- InGaZnO₄ in the amorphous phase, O atom (bonded to 3 In and 1 Zn; 3.31 Å from the defect) at an O vacancy (charge +2; the missing O was bonded to 2 In and 1 Zn; nearest metals In at 1.9 Å, In at 2.3 Å, Zn at 2.4 Å, Ga at 3.4 Å and Ga at 3.5 Å): HSE06 on r2SCAN geometries (remark: such values missed their lab check; a learned potential made the glass; includes a lasting rearrangement of the glass) ¹⁷O quadrupolar coupling constant C_Q -0.90 MHz